DFT results

r2SCAN meta-GGA run on Cu₂Mg₂ZnO₅ in C2/m finished: deviation from collinearity of the nearest mutually rotated spins in the spin spiral = 65 degrees